Calculations on Hᵢ in Ba₂GeAs₂ in P2₁/c, monoclinic with r²SCAN+rVV10 with HSE06 band edges yield a zero phonon line (electron capture at charge +1) of 0.54 eV and a relaxation energy (electron capture at charge +1) of 0.47 eV.
Calculations on a random substitutional alloy of CdSn₀.₂₃₃Si₀.₇₆₇P₂ in I4̄2d, tetragonal with r²SCAN+rVV10 yield a volume of 22.0 Å³/atom.
With r²SCAN with HSE06 band edges, we obtain for N_O in Ba₈Al₁₀O₅(BO₃)₁₂ in P1̄, triclinic (Wyck. 2i, x/a = 0.2, y/b = 0.85, z/c = 0.33) (remark: further charges may be stable) a unpaired electrons (charge 0) of 1 and a unpaired electrons (charge -1) of 0.00.
Calculations on a (001)-oriented V₅Te₄ surface in C2/m, monoclinic (Te termination above V) with DFT (r2SCAN) yield a surface energy of 0.34 J/m2.
Calculations on Sm on Al's site in Al2AsP in P-4m2 with r²SCAN with HSE06 band edges (remark: 4f levels left out) yield a transition level above valence band (+1/0) of 0.04 eV and a transition level below conduction band (+1/0) of 1.88 eV.
Calculations on a (100)-oriented CsCl-type MgRh surface in Pm3̄m, cubic (Rh termination above Mg) with DFT (r2SCAN) yield a work function of 4.37 eV.
Calculations on Hᵢ in ordered Mg₀.₅Zn₀.₅Se in P3m1, trigonal (optimal growth conditions for forming the defect) with r²SCAN+rVV10 with HSE06 band edges yield a formation energy with Fermi level at valence band top (charge +1) of 0.39 eV and a formation energy with Fermi level at valence band top (charge -1) of 3.63 eV.
With hybrid DFT (HSE06), we obtain for a vacancy of O next to a vacancy of Si in HfSiO4 in I41/amd (remark: the host may rearrange around v_O–v_Si(-4); v_O–v_Si(-4) may not be converged; v_O–v_Si can rearrange into a lower defect) a transition level above valence band (-3/-4) of 6.87 eV and a transition level below conduction band (-3/-4) of 0.37 eV.